Ru(0001), with a quarter layer of O in hcp hollows (2×2), surface O atom (bonded to 3 Ru, and to Mo of the adsorbate; level with the adsorbate-free surface's top heavy atom) beside intact adsorbed MoCl5, coverage 0.99 per nm²
functional: r2SCAN ΔSCF on r2SCAN+rVV10 geometries
remark: its lab check passed, but had no case like this; at best metastable, as a reacted form is lower
Fermi-referenced O 1s XPS binding energy calibrated to a single measured peak: 530.78 eV

bare α-Al2O3(0001), surface O atom (bonded to 2 Al, and to Si of the adsorbate; 0.2 Å above the adsorbate-free surface's top heavy atom) beside intact adsorbed SiH2(NEt2)2, coverage 0.73 per nm²
functional: PBEsol ΔSCF on r2SCAN+rVV10 geometries
remark: its lab check passed, but had no case like this; partly dissociated, with a bond stretched by over 18%
O 1s XPS binding energy referred to the vacuum level of the surface before adsorption and calibrated to a single measured peak: 536.80 eV
oxygen 1s core-electron binding energy shift (ΔCEBE) from the same level in the substrate: 1.33 eV

α-quartz SiO2(0001) with a geminal silanol density of 9.7 nm⁻², surface O atom (bonded to Si, and to O of the adsorbate; 1.8 Å below the adsorbate-free surface's top heavy atom) beside adsorbed atomic O, at a coverage of 0.70/nm²
functional: r2SCAN ΔSCF on r2SCAN+rVV10 geometries
remark: its lab check passed, but had no case like this; at best metastable, as a reacted form is lower; a bond of the surface opens; less sure, as electrons probably drifted into a level that the hole pulls down
O 1s XPS binding energy referred to the vacuum level of the surface before adsorption and calibrated to a single measured peak: 539.02 eV
oxygen 1s core-electron binding energy shift (ΔCEBE) from the same level in the substrate: 1.01 eV
final-state contribution to the O 1s core-level shift relative to the substrate peak: -0.35 eV

Si0.5Ge0.5(100), with OH on each dimer's Si and H on its Ge, on alternate sides of the row, O atom (in OH; bonded to H, and to Si of the surface) of reacted H2O2 (split into O (on Si), OH (on Si) and H2O (with OH from the slab, with no bond to the surface)), coverage 0.82 per nm²
functional: PBEsol ΔSCF on r2SCAN+rVV10 geometries
remark: one random arrangement of the alloy; other products may be lower
O 1s XPS binding energy referred to the vacuum level of the surface before adsorption and calibrated to a single measured peak: 536.59 eV

adsorbate-free Ir(111), O atom (bonded to 3 Ir of the surface) of reacted O3 (split into O2 (on Ir) and O (on Ir)), at a coverage of 0.98/nm²
functional: RPBE ΔSCF on r2SCAN+rVV10 geometries
remark: other products may be lower
Fermi-referenced O 1s XPS binding energy calibrated to a single measured peak: 530.29 eV

bare monoclinic ZrO2(-111), surface O atom (bonded to 3 Zr, and to Hf of the adsorbate; 0.5 Å below the adsorbate-free surface's top heavy atom) beside the adsorbed product of the step Hf(NEtMe)4 → Hf(NEtMe)3* + NEtMe*, coverage 0.75 per nm²
functional: HSE06 ΔSCF on r2SCAN+rVV10 geometries
remark: its lab check passed, but had no case like this; the product may have lower forms
O 1s XPS binding energy referred to the vacuum level of the surface before adsorption and calibrated to a single measured peak: 535.04 eV
oxygen 1s core-electron binding energy shift (ΔCEBE) from the same level in the substrate: -0.14 eV

hydroxylated MgO(111), with 13.1 bridging OH per nm², O atom (bonded to O and 3 Mg of the surface) of reacted atomic O (turned into HO2 (with OH from the slab, on Mg)), coverage 1.09 per nm²
functional: PBEsol ΔSCF on r2SCAN+rVV10 geometries
remark: other products may be lower; less sure, as electrons probably drifted into a level that the hole pulls down
O 1s XPS binding energy referred to the vacuum level of the surface before adsorption and calibrated to a single measured peak: 534.97 eV
oxygen 1s core-electron binding energy shift (ΔCEBE) from the same level in the substrate: 2.61 eV

monoclinic HfO2(-111) hydroxylated to 2.3 bridged and 2.3 terminal OH groups/nm², surface O atom (bonded to H and Hf, and to Mo of the adsorbate; donating an H bond to O; 0.1 Å above the adsorbate-free surface's top heavy atom) beside intact adsorbed MoF6, at a coverage of 0.76/nm²
functional: HSE06 ΔSCF on r2SCAN+rVV10 geometries
remark: its lab check passed, but had no case like this; partly dissociated, with a bond stretched by over 18%
O 1s XPS binding energy referred to the vacuum level of the surface before adsorption and calibrated to a single measured peak: 537.19 eV
oxygen 1s core-electron binding energy shift (ΔCEBE) from the same level in the substrate: 2.00 eV

O-enriched TiN(001)/monoclinic HfO2(010)/TiN(001) heterostructure (O excess of 3.7 nm⁻²), O atom (bonded to 1 Al at 1.84 Å and 2 Hf at 2.04 to 2.22 Å; bonded to the added Al; 2.0 Å into the monoclinic HfO2(010) from the electrode's outer plane) at Al on Ti's site (in the electrode's outer plane) in a stack
functional: LAK ΔSCF on r2SCAN geometries
remark: atoms' shifts narrowly missed their lab check; one small model of the interface; the oxide's binding energies are probably too high
XPS binding energy of O 1s with respect to the Fermi level, calibrated to a single experimental line: 530.72 eV

In2O3(111) (bixbyite, fluorinated, bridging F at 3.4 nm⁻²), surface O atom (bonded to 4 In; 1.8 Å below the surface's top heavy atom; one of 9 alike)
functional: r2SCAN ΔSCF on r2SCAN+rVV10 geometries
remark: its lab check passed, but had no case like this
O 1s core-electron binding energy (CEBE) relative to vacuum after calibration to a single measured line: 535.58 eV
oxygen 1s core-electron binding energy shift (ΔCEBE) from the same level in the substrate: 0.19 eV
O 1s initial-state shift vs. the substrate line: 0.23 eV
final-state contribution to the O 1s core-level shift relative to the substrate peak: -0.04 eV

clean rutile TiO2(110), surface O atom (bonded to 2 Ti, and to Mo of the adsorbate; level with the adsorbate-free surface's top heavy atom; one of 2 alike) beside the adsorbed product of the step MoO2Cl2 → MoO2Cl* + Cl*, at a coverage of 0.87/nm²
functional: PBEsol ΔSCF on r2SCAN+rVV10 geometries
remark: its lab check passed, but had no case like this; the product may have lower forms
O 1s XPS binding energy referred to the vacuum level of the surface before adsorption and calibrated to a single measured peak: 536.05 eV
oxygen 1s core-electron binding energy shift (ΔCEBE) from the same level in the substrate: -0.06 eV

Si(100)-2×1 surface saturated with H–Si–Si–OH dimers, all oriented the same way within a row, O atom (in a molecule with no bond to the surface; bonded to H and C; donating an H bond to O) of intact adsorbed HCOOH, at a coverage of 0.85/nm²
functional: PBEsol ΔSCF on r2SCAN+rVV10 geometries
remark: at best metastable, as a reacted form is lower; less sure, as electrons probably drifted into a level that the hole pulls down
O 1s XPS binding energy referred to the vacuum level of the surface before adsorption and calibrated to a single measured peak: 538.28 eV

bare, unpassivated amorphous InGaZnO4, surface O atom (bonded to 2 Ga; 0.4 Å below the surface's top heavy atom)
functional: HSE06 ΔSCF on r2SCAN+rVV10 geometries
remark: its lab check passed, but had no case like this; one small patch, and a learned potential made the glass
O 1s core-electron binding energy (CEBE) relative to vacuum after calibration to a single measured line: 535.72 eV
oxygen 1s core-electron binding energy shift (ΔCEBE) from the same level in the substrate: -0.33 eV

orthorhombic-phase Hf0.5Zr0.5O2 layer contacted on both sides by W(001), with oxygen added at 6.0 atoms nm⁻², mean line of the regular O atoms 3 to 5.5 Å from the metal in the orthorhombic Hf0.5Zr0.5O2 in a stack
functional: PBEsol ΔSCF on r2SCAN geometries
remark: one small model of the interface; the stack has a lower, rebuilt form; the oxide's binding energies are probably too high
XPS binding energy of O 1s with respect to the Fermi level, calibrated to a single experimental line: 530.83 eV

Mo(110) with one threefold-site O atom per two top-layer Mo atoms (2×1 periodicity), O atom (bonded to C; O-C 1.14 Å) of intact adsorbed W(CO)6, at a coverage of 0.89/nm²
functional: RPBE ΔSCF on r2SCAN+rVV10 geometries
remark: its lab check passed, but had no case like this; at best metastable, as a reacted form is lower
Fermi-referenced O 1s XPS binding energy calibrated to a single measured peak: 532.95 eV

hydroxylated (0001) slab of hexagonal La2O3 (OH coverage: 10.0 nm⁻²), surface O atom (bonded to 5 La; 3.2 Å below the surface's top heavy atom; one of 4 alike)
functional: PBEsol ΔSCF on r2SCAN+rVV10 geometries
remark: its lab check passed, but had no case like this; one of several forms of this termination; the surface is metastable, as it has a lower form; a little less sure, as it converged slowly
O 1s core-electron binding energy (CEBE) relative to vacuum after calibration to a single measured line: 532.16 eV

4H-SiC(0001), with one OH on each top Si atom, surface O atom (bonded to H and Si, and to Hf of the adsorbate; donating an H bond to O; level with the adsorbate-free surface's top heavy atom; one of 2 alike) beside the adsorbed product of the step O-H* + Hf(NMe2)4 → O-Hf(NMe2)3* + HNMe2, coverage 1.02 per nm²
functional: HSE06 ΔSCF on r2SCAN+rVV10 geometries
remark: its lab check passed, but had no case like this; an idealized termination; the product may have lower forms
O 1s XPS binding energy referred to the vacuum level of the surface before adsorption and calibrated to a single measured peak: 537.27 eV

clean wz-ZnO(10-10) surface, surface O atom (bonded to 2 Zn, and to Hf of the adsorbate; 0.3 Å above the adsorbate-free surface's top heavy atom) beside the adsorbed product of the step Hf(NMe2)4 → Hf(NMe2)3* + NMe2*, at a coverage of 0.75/nm²
functional: PBEsol ΔSCF on r2SCAN+rVV10 geometries
remark: its lab check passed, but had no case like this; the product may have lower forms
O 1s XPS binding energy referred to the vacuum level of the surface before adsorption and calibrated to a single measured peak: 535.77 eV
oxygen 1s core-electron binding energy shift (ΔCEBE) from the same level in the substrate: 0.15 eV

clean β-Ga2O3(010) surface, surface O atom (bonded to 3 Ga; 1.7 Å below the surface's top heavy atom; one of 8 alike)
functional: HSE06 ΔSCF on r2SCAN+rVV10 geometries
remark: its lab check passed, but had no case like this; the surface is metastable, as it has a lower form
O 1s core-electron binding energy (CEBE) relative to vacuum after calibration to a single measured line: 536.12 eV
oxygen 1s core-electron binding energy shift (ΔCEBE) from the same level in the substrate: -0.17 eV

GaN(10-10) (clean surface), O atom (in Cl2MoO2; bonded to Mo, and to Ga of the surface) of reacted MoO2Cl2 (split into ClMoO2 (on Ga and N) and Cl (on Ga)), at a coverage of 1.01/nm²
functional: r2SCAN ΔSCF on r2SCAN+rVV10 geometries
remark: its lab check passed, but had no case like this; other products may be lower; less sure, as electrons probably drifted into a level that the hole pulls down
O 1s XPS binding energy referred to the vacuum level of the surface before adsorption and calibrated to a single measured peak: 536.17 eV

Ru/a-Al2O3/Ru junction with (0001)-oriented electrodes, O atom (bonded to 2 Al at 1.74 to 1.79 Å and 1 Ru at 2.11 Å; 2.1 Å into the amorphous Al2O3 from the electrode's outer plane) in a stack
functional: PBEsol ΔSCF on r2SCAN geometries
remark: atoms' shifts narrowly missed their lab check; one small model of the interface; the stack has a lower, rebuilt form; the oxide's binding energies are probably too high
XPS binding energy of O 1s with respect to the Fermi level, calibrated to a single experimental line: 530.61 eV

adsorbate-free W(110), O atom (in Cl3MoO; bonded to Mo, and to W of the surface) of the adsorbed product of the step MoOCl4 → MoOCl3* + Cl*, at a coverage of 0.88/nm²
functional: r2SCAN ΔSCF on r2SCAN+rVV10 geometries
remark: its lab check passed, but had no case like this; not fully relaxed in its magnetic state; the product may have lower forms
Fermi-referenced O 1s XPS binding energy calibrated to a single measured peak: 529.90 eV

monoclinic ZrO2(010) between TiN(001) electrodes with 5.5 more O per nm², O atom (bonded to 1 Ti at 1.77 Å and 1 Zr at 1.99 Å with an angle of 143°; 3.9 Å from the defect's centre; 1.8 Å into the monoclinic ZrO2(010) from the electrode's outer plane) at Al on Zr's site (3.4 Å into the monoclinic ZrO2(010) from the electrode's outer plane) in a stack
functional: r2SCAN ΔSCF
remark: atoms' shifts narrowly missed their lab check; one small model of the interface; includes a wider rearrangement of the stack; atoms move off their sites; the oxide's binding energies are probably too high
XPS binding energy of O 1s with respect to the Fermi level, calibrated to a single experimental line: 529.61 eV